Ba1 Cr5 Fe3 (space group P-3m1) / r²SCAN / formation enthalpy: 0.21 eV per atom
TaNbSi2N6 (space group Pmc21) / r²SCAN / calculated minimum vertical gap between the valence and conduction bands: 1.66 eV
Ti2Au5As2 (space group Pmc21) / r²SCAN+rVV10 / average volume per atom: 17.5 Å3/atom
Cu7GaCr6O14 (space group R-3) / r²SCAN+U / bulk modulus: 171 GPa